DFT results

Q: What does r2SCAN+D3(BJ) give for Ga2TeSe (space group P3m1, No. 156)?
A: The m_e* is 0.14 m_0.

Task: estimate the DFT (PBE) result for Sr2BiNbO6 (space group Amm2, No. 38).
Answer: m_e* 1.36 m_0

Q: What does DFT (r2SCAN) give for PbTi2SnO6 (space group P4/mmm, No. 123) (remark: doubtful)?
A: The m_e* is 0.71 m_0.

Task: estimate the rev-vdW-DF2 result for ZrSSe (space group P3m1).
Answer: m_e* 0.54 m_0

Q: What does DFT (PBEsol) give for ScInGa2O6 (space group R3, No. 146) ((0001) biaxial strain, ε = +0.75%)?
A: The m_e* is 0.29 m_0.

Q: What does PBE+D3(BJ) give for Se (space group P3121)?
A: The m_e* is 0.10 m_0.

Q: What does PBE+D3(BJ) give for Li4SrSe2F2 (space group P4/mmm)?
A: The m_e* is 0.53 m_0.

Q: What does PBE+D3(BJ) give for Ga5Al3Se8 (space group P3m1, No. 156)?
A: The m_e* is 0.49 m_0.

Q: What does BLYP give for Pb3SnTi2O9 (space group Cm, No. 8) (+1% strain along [010], no Poisson relaxation) (remark: doubtful)?
A: The m_e* is 1.28 m_0.

Task: estimate the DFT (r2SCAN) result for SnGeO4 (space group P321, No. 150).
Answer: m_e* 0.44 m_0

Q: What does PBE+D3(BJ) give for cubic strontium fluoride (space group Fm-3m, No. 225) ((001) biaxial strain, ε = +0.5%)?
A: The m_e* is 0.52 m_0.

Q: What does GLLB-SC give for ScAl2N3 (space group Cm, No. 8)?
A: The m_e* is 0.33 m_0.